Calculated properties

* near-interface Ti_Si in SiO<sub>2</sub>/4H-SiC (polar faces), 1.3 Å into the 4H-SiC from interface 2, the C face, (000-1), of 4H-SiC against SiO2, at a site bonded to 4 C: HSE06 hybrid DFT (remark: one site in one model; includes a wider rearrangement of the stack; its depth differs with its charge) Fermi level above the 4H-SiC VBM at which charge states 0 and -2 have equal formation energy 2.70 eV, E<sub>C</sub> − ε(0/-2) of 4H-SiC 0.44 eV, ε(0/-2) − E<sub>VBM</sub>, a-SiO<sub>2</sub> 5.06 eV, CTL (0/-2) depth below the a-SiO<sub>2</sub> CBM 2.41 eV